HSE06 on r2SCAN geometries predicts that an In atom (bonded to 5 O at 2.05 to 2.25 Å) in amorphous oxide with a metal composition of In:Ga:Zn = 2:2:1 (pristine structure from quench run 8) (remark: such values missed their lab check, which had only other elements; a learned potential made the glass; the sign means little, as η is near 1) has a ¹¹⁵In quadrupolar coupling constant C_Q of 228 MHz.
HSE06 on r2SCAN geometries gives an In atom (neighbours O at 2.09, 2.12, 2.20 and 2.27 Å; H at 1.82 Å; nearest metal Zn at 3.02 Å; 1.82 Å from the defect) at interstitial H (charge -1; as H on metal; nearest metals In at 1.8 Å, In at 2.0 Å, Ga at 2.7 Å, Zn at 2.7 Å and Zn at 3.0 Å) in amorphous-phase InGaZnO4 (remark: such values missed their lab check, which had only other elements; a learned potential made the glass; usually not the lowest form at this charge; includes a lasting rearrangement of the glass) a ¹¹⁵In quadrupolar coupling constant C_Q of 252 MHz and an electric-field-gradient (EFG) asymmetry η of 0.41.
r2SCAN gives an In atom (bonded to 5 O at 2.08 to 2.18 Å) in amorphous oxide with a metal composition of In:Ga:Zn = 1:3:2 (pristine structure from quench run 1) (remark: such values missed their lab check, which had only other elements; a learned potential made the glass) a ¹¹⁵In quadrupolar coupling constant C_Q of 153 MHz and an electric-field-gradient (EFG) asymmetry η of 0.74.
r2SCAN predicts that an In atom (bonded to 5 O; 3.91 Å from the defect) at interstitial H (charge -1; as H on metal; nearest metals In at 1.8 Å, Ga at 2.3 Å, Ga at 2.7 Å, Zn at 2.8 Å and Zn at 3.0 Å) in amorphous oxide with a metal composition of In:Ga:Zn = 4:2:3 (remark: such values missed their lab check, which had only other elements; a learned potential made the glass; usually not the lowest form at this charge) has a ¹¹⁵In quadrupolar coupling constant C_Q of -130 MHz and an electric-field-gradient (EFG) asymmetry η of 0.78.
LAK on r2SCAN geometries predicts that an In atom (bonded to 6 O; 2.30 Å from the defect) at an O vacancy holding one H (charge +1; as H on metal; the missing O was bonded to 3 In and 1 Zn; nearest metals In at 2.0 Å, In at 2.3 Å, In at 2.5 Å, Zn at 2.6 Å and Zn at 2.6 Å) in indium zinc oxide (amorphous, 1 In per 1 Zn) (remark: such values missed their lab check, which had only other elements; a learned potential made the glass; the sign means little, as η is near 1) has a ¹¹⁵In quadrupolar coupling constant C_Q of 151 MHz.
HSE06 on r2SCAN geometries gives an In atom (bonded to 6 O; 3.34 Å from the defect) at an O vacancy (charge +2; the missing O was bonded to 2 In and 1 Zn; nearest metals Zn at 2.1 Å, In at 2.2 Å, In at 2.3 Å, In at 3.3 Å and Zn at 3.5 Å) in amorphous oxide with a metal composition of In:Ga:Zn = 2:1:3 (remark: such values missed their lab check, which had only other elements; a learned potential made the glass; the sign means little, as η is near 1) a ¹¹⁵In quadrupolar coupling constant C_Q of -220 MHz.
LAK on r2SCAN geometries gives an In atom (neighbours O at 2.09, 2.13, 2.18, 2.18 and 2.18 Å; H at 1.87 Å; nearest metal In at 3.13 Å; 1.87 Å from the defect) at an O vacancy holding one H (charge -1; as H on metal; the missing O was bonded to 3 In; nearest metals In at 1.9 Å, In at 2.0 Å, In at 2.4 Å, In at 2.7 Å and Zn at 4.0 Å) in indium zinc oxide (amorphous, 5 In per 1 Zn) (remark: such values missed their lab check, which had only other elements; a learned potential made the glass; the structure isn't a minimum in HSE06; it may ionize in a larger cell; metals trap two of the electrons, and in HSE06 such forms are almost never as stable as charge +1) a ¹¹⁵In quadrupolar coupling constant C_Q of 152 MHz and an electric-field-gradient (EFG) asymmetry η of 0.77.
HSE06 on r2SCAN geometries predicts that an In atom (bonded to 5 O; 2.90 Å from the defect) at interstitial H (charge +1; as a hydroxyl; nearest metals In at 2.7 Å, In at 2.7 Å, In at 2.7 Å, In at 2.8 Å and In at 2.9 Å) in amorphous-phase In2O3 (remark: such values missed their lab check, which had only other elements; a learned potential made the glass) has a ¹¹⁵In quadrupolar coupling constant C_Q of -94 MHz.
r2SCAN gives an In atom (bonded to 6 O; to 5 O without the defect; 2.93 Å from the defect) at an O vacancy (charge 0; the missing O was bonded to 3 In and 1 Zn; nearest metals In at 1.5 Å, Zn at 1.8 Å, In at 2.3 Å, In at 2.9 Å and Zn at 3.3 Å) in amorphous oxide with a metal composition of In:Ga:Zn = 5:1:6 (remark: such values missed their lab check, which had only other elements; a learned potential made the glass; the sign means little, as η is near 1) a ¹¹⁵In quadrupolar coupling constant C_Q of -308 MHz and an electric-field-gradient (EFG) asymmetry η of 0.94.
LAK on r2SCAN geometries predicts that an In atom (bonded to 3 O and 1 H; to 4 O without the defect; 1.80 Å from the defect) at an O vacancy holding two H (charge +2; as one H on metal and a hydroxyl; the missing O was bonded to 1 In, 1 Ga and 2 Zn; nearest metals In at 2.0 Å, Zn at 2.2 Å, Zn at 2.4 Å, Ga at 2.6 Å and Zn at 3.5 Å) in amorphous oxide with a metal composition of In:Ga:Zn = 1:1:2 (remark: such values missed their lab check, which had only other elements; a learned potential made the glass; includes a lasting rearrangement of the glass; the sign means little, as η is near 1) has a ¹¹⁵In quadrupolar coupling constant C_Q of 108 MHz.
LAK on r2SCAN geometries gives an In atom (bonded to 5 O; 3.65 Å from the defect) at interstitial H (charge -1; as a hydroxyl; nearest metals In at 2.4 Å, Zn at 2.5 Å, In at 2.5 Å, In at 2.8 Å and In at 2.9 Å) in amorphous oxide with a metal composition of In:Ga:Zn = 4:1:1 (remark: such values missed their lab check, which had only other elements; a learned potential made the glass; metals trap two of the electrons, and in HSE06 such forms are almost never as stable as charge +1; includes a lasting rearrangement of the glass) a ¹¹⁵In quadrupolar coupling constant C_Q of 246 MHz.
r2SCAN gives an In atom (bonded to 6 O; to 7 O without the defect; 2.65 Å from the defect) at interstitial H (charge -1; as a hydroxyl; nearest metals Ga at 2.4 Å, In at 2.6 Å, In at 2.6 Å, Ga at 2.8 Å and In at 2.9 Å) in indium gallium oxide (amorphous, 2 In per 1 Ga) (remark: such values missed their lab check, which had only other elements; a learned potential made the glass; metals trap two of the electrons, and in HSE06 such forms are almost never as stable as charge +1) a ¹¹⁵In quadrupolar coupling constant C_Q of 219 MHz and an electric-field-gradient (EFG) asymmetry η of 0.70.
r2SCAN predicts that an In atom (bonded to 4 O at 1.97 to 2.10 Å) in indium gallium oxide (amorphous, 3 In per 1 Ga) (pristine structure from quench run 4) (remark: such values missed their lab check, which had only other elements; a learned potential made the glass) has a ¹¹⁵In quadrupolar coupling constant C_Q of -302 MHz and an electric-field-gradient (EFG) asymmetry η of 0.71.
r2SCAN predicts that an In atom (bonded to 5 O; 2.94 Å from the defect) at interstitial H (charge +1; as a hydroxyl; nearest metals In at 2.7 Å, In at 2.7 Å, In at 2.9 Å, Ga at 2.9 Å and In at 3.0 Å) in indium gallium oxide (amorphous, 1 In per 1 Ga) (remark: such values missed their lab check, which had only other elements; a learned potential made the glass; the sign means little, as η is near 1) has a ¹¹⁵In quadrupolar coupling constant C_Q of 82 MHz and an electric-field-gradient (EFG) asymmetry η of 0.90.
HSE06 on r2SCAN geometries gives an In atom (bonded to 5 O at 2.07 to 2.16 Å) in amorphous In-Ga-Zn oxide (In:Ga:Zn = 3:1:1) (defect-free, quenched sample 1) (remark: such values missed their lab check, which had only other elements; a learned potential made the glass) a ¹¹⁵In quadrupolar coupling constant C_Q of 176 MHz.
r2SCAN gives an In atom (bonded to 6 O at 2.05 to 2.27 Å) in amorphous oxide with a metal composition of In:Ga:Zn = 2:3:1 (pristine structure from quench run 2) (remark: such values missed their lab check, which had only other elements; a learned potential made the glass) a ¹¹⁵In quadrupolar coupling constant C_Q of 219 MHz and an electric-field-gradient (EFG) asymmetry η of 0.48.
r2SCAN with semicore states predicts that an In atom (bonded to 5 O at 2.06 to 2.47 Å) in amorphous oxide with a metal composition of In:Ga:Zn = 2:1:1 (pristine structure from quench run 1) (remark: such values missed their lab check, which had only other elements; a learned potential made the glass) has a ¹¹⁵In quadrupolar coupling constant C_Q of 318 MHz.
r2SCAN predicts that an In atom (bonded to 6 O; 2.66 Å from the defect) at interstitial H (charge +1; as a hydroxyl; nearest metals Zn at 2.5 Å, In at 2.5 Å, In at 2.7 Å, In at 2.7 Å and In at 2.8 Å) in indium zinc oxide (amorphous, 1 In per 2 Zn) (remark: such values missed their lab check, which had only other elements; a learned potential made the glass) has a ¹¹⁵In quadrupolar coupling constant C_Q of -115 MHz and an electric-field-gradient (EFG) asymmetry η of 0.61.
LAK on r2SCAN geometries predicts that an In atom (bonded to 5 O; 3.73 Å from the defect) at an O vacancy holding one H (charge -1; as H on metal; the missing O was bonded to 4 In; nearest metals In at 1.7 Å, In at 1.9 Å, In at 2.2 Å, In at 3.1 Å and In at 3.7 Å) in amorphous oxide with a metal composition of In:Ga:Zn = 10:1:1 (remark: such values missed their lab check, which had only other elements; a learned potential made the glass; it may ionize in a larger cell; metals trap two of the electrons, and in HSE06 such forms are almost never as stable as charge +1) has a ¹¹⁵In quadrupolar coupling constant C_Q of -98 MHz.
r2SCAN gives an In atom (bonded to 5 O at 2.06 to 2.29 Å) in amorphous oxide with a metal composition of In:Ga:Zn = 1:1:4 (pristine structure from quench run 1) (remark: such values missed their lab check, which had only other elements; a learned potential made the glass) a ¹¹⁵In quadrupolar coupling constant C_Q of -206 MHz and an electric-field-gradient (EFG) asymmetry η of 0.73.
r2SCAN with semicore states predicts that an In atom (bonded to 5 O at 2.08 to 2.30 Å) in amorphous In-Zn oxide (In:Zn = 1:5) (defect-free, quenched sample 1) (remark: such values missed their lab check, which had only other elements; a learned potential made the glass) has a ¹¹⁵In quadrupolar coupling constant C_Q of 117 MHz.
LAK on r2SCAN geometries gives an In atom (bonded to 5 O; 3.52 Å from the defect) at interstitial H (charge +1; as a hydroxyl; nearest metals In at 2.6 Å, In at 2.6 Å, In at 2.7 Å, Ga at 2.8 Å and Ga at 2.9 Å) in amorphous In-Ga-Zn oxide (In:Ga:Zn = 3:1:2) (remark: such values missed their lab check, which had only other elements; a learned potential made the glass) a ¹¹⁵In quadrupolar coupling constant C_Q of 337 MHz.
HSE06 on r2SCAN geometries predicts that an In atom (neighbours O at 2.09, 2.11, 2.12, 2.19 and 2.24 Å; nearest metal Ga at 3.25 Å; 2.36 Å from the defect) at an O vacancy (charge +2; the missing O was bonded to 2 In, 1 Ga and 1 Zn; nearest metals Zn at 2.0 Å, Ga at 2.4 Å, In at 2.4 Å, In at 2.4 Å and Zn at 3.2 Å) in amorphous In-Ga-Zn oxide (In:Ga:Zn = 2:1:2) (remark: such values missed their lab check, which had only other elements; a learned potential made the glass; includes a lasting rearrangement of the glass) has a ¹¹⁵In quadrupolar coupling constant C_Q of 241 MHz and an electric-field-gradient (EFG) asymmetry η of 0.27.
r2SCAN gives an In atom (bonded to 5 O at 2.05 to 2.29 Å) in amorphous oxide with a metal composition of In:Ga:Zn = 3:2:1 (pristine structure from quench run 1) (remark: such values missed their lab check, which had only other elements; a learned potential made the glass) a ¹¹⁵In quadrupolar coupling constant C_Q of 202 MHz and an electric-field-gradient (EFG) asymmetry η of 0.69.
r2SCAN predicts that an In atom (bonded to 5 O; 2.66 Å from the defect) at an O vacancy holding two H (charge 0; as two H on metals; the missing O was bonded to 4 In; nearest metals In at 2.1 Å, In at 2.2 Å, In at 2.7 Å, In at 3.0 Å and In at 3.5 Å) in indium zinc oxide (amorphous, 2 In per 1 Zn) (remark: such values missed their lab check, which had only other elements; a learned potential made the glass; the structure isn't a minimum in HSE06) has a ¹¹⁵In quadrupolar coupling constant C_Q of 247 MHz and an electric-field-gradient (EFG) asymmetry η of 0.85.